First-principles data

Calculations on the transition state of the gas-phase protolysis Pt(CH3)(cod)Cl + HCl → Pt(cod)Cl2 + CH4 (singlet path; cod: 1,5-cyclooctadiene) with ωB97X-D3(BJ) yield a H-C distance (forming bond) of 1.31 Å and a H-C Mayer bond order (forming bond) of 0.48.

With ωB97X-D3(BJ), we obtain for the transition state of the gas-phase protolysis Al(CH3CH(CH3)O)(CH3)F + HF → Al(CH3CH(CH3)O)F2 + CH4 (on the singlet surface) a H-C distance (forming bond) of 1.60 Å and a H-C Mayer bond order (forming bond) of 0.28.

Calculations on the transition state of the gas-phase protolysis Co(EtCp)2 + CH3OH → Co(CH3O)(EtCp) + EtCpH (doublet path; EtCpH: 1-ethylcyclopentadiene) with ωB97X-D3(BJ) yield a H-C distance (forming bond) of 1.29 Å and a H-C Mayer bond order (forming bond) of 0.57.

Calculations on the transition state of the gas-phase protolysis Pt(CH3)2(cod) + (CH3)3CNH2 → Pt((CH3)3CNH)(CH3)(cod) + CH4 (singlet path; cod: 1,5-cyclooctadiene) with ωB97X-D3(BJ) yield a H-C distance (forming bond) of 1.41 Å and a H-C Mayer bond order (forming bond) of 0.51.

With ωB97X-D3(BJ), we obtain for the first-order saddle point on the gas-phase protolysis pathway from Rh(CH<sub>2</sub>CHCH<sub>2</sub>)(CO)<sub>2</sub> + CH<sub>3</sub>SH to Rh(CH<sub>3</sub>S)(CO)<sub>2</sub> + CH<sub>3</sub>CHCH<sub>2</sub> (on the singlet surface) a H-C distance (forming bond) of 1.43 Å and a H-C Mayer bond order (forming bond) of 0.43.

With ωB97X-D3(BJ), we obtain for the transition state of the gas-phase reaction MoH2Cp2 + C6H5OH → MoH2(OC6H5)Cp + CpH (singlet path; second reactant: a molecular model of a phenolic hydroxyl; surface modeled: an oxidised carbon mask, or a resist) a H-C distance (forming bond) of 1.36 Å and a H-C Mayer bond order (forming bond) of 0.53.